Computed values

| Compound | Space group | Theory | Formation enthalpy [eV/atom] |
|---|---|---|---|
| rhombohedral Sc₂MgRh₄Zn | #166 | r2SCAN meta-GGA | -0.83 |
| rhombohedral Y₃ZrAl₈ | #160 | r2SCAN meta-GGA | -0.57 |
| orthorhombic FeI₃Br₄ | #44 | r²SCAN+U+rVV10 | -0.22 |
| orthorhombic Fe₃Zn₅ | #65 | r2SCAN meta-GGA | -0.01 |
| rhombohedral La₂(C₃H₂O₆)₃·6H₂O | #155 | r²SCAN+rVV10 | -1.36 |
| orthorhombic Sr₃Ca₄Sn₄ | #71 | r2SCAN meta-GGA | -0.73 |
| triclinic C₂₀H₁₄N₂O | #2 | r²SCAN+rVV10 | 0.01 |
| orthorhombic TaW₃ | #71 | r2SCAN meta-GGA | -0.09 |
| trigonal V₃TeCl₇ | #156 | r²SCAN+U+rVV10 | -1.29 |
| Fe3Rh12Pt | P4/mmm | r2SCAN meta-GGA | -0.08 |
| Ti2IrGa3 | P63/mmc | r2SCAN meta-GGA | -0.66 |
| Pd5PtAs | P4/mmm | r2SCAN meta-GGA | -0.22 |
| monoclinic CaZn₂IrO₆ | #15 | r2SCAN meta-GGA | -1.59 |
| monoclinic RbTlCuBr₄ | #4 | r²SCAN+U+rVV10 | -1.01 |
| TlSrTiBr6 | Cc | r²SCAN+U+rVV10 | -1.63 |
| tetragonal Ni₂VGa | #123 | r2SCAN meta-GGA | -0.26 |
| orthorhombic ZnPdRh₂O₆ | #65 | r2SCAN meta-GGA | -0.95 |
| cubic Fr₂NaSbBr₆ | #225 | r²SCAN+rVV10 | -1.48 |
| trigonal Cs₃NaBe₂Cl₈ | #164 | r²SCAN+rVV10 | -2.12 |
| rhombohedral Ca₄AgCd₃ | #166 | r2SCAN meta-GGA | -0.34 |
| orthorhombic HoMoC₂ | #62 | r2SCAN meta-GGA | -0.40 |
| orthorhombic Cs₂CuBr₂Cl₂ | #64 | r²SCAN+U+rVV10 | -1.54 |
| cubic Dy₃Rh₄Ge₁₃ | #223 | r2SCAN meta-GGA | -0.53 |
| monoclinic C₈H₈CdN₆S₂ | #14 | r²SCAN+rVV10 | -0.05 |
| cubic Ru₂ZnSb | #225 | r2SCAN meta-GGA | -0.12 |
| Li2FeScO4 | Imma | r²SCAN+U | -2.59 |
| monoclinic K₂ScPaS₄ | #10 | r2SCAN meta-GGA | -1.87 |
| rhombohedral FeV₃(PO₄)₆ | #146 | r²SCAN+U | -2.32 |
| rhombohedral FrNpF₆ | #148 | r2SCAN meta-GGA | -3.54 |
| hexagonal ScRh₃Ge₂ | #194 | r2SCAN meta-GGA | -0.84 |
| Sc3AuIn2 | P4/mmm | r2SCAN meta-GGA | -0.64 |
| monoclinic Y₆Ag₂N | #14 | r2SCAN meta-GGA | -0.56 |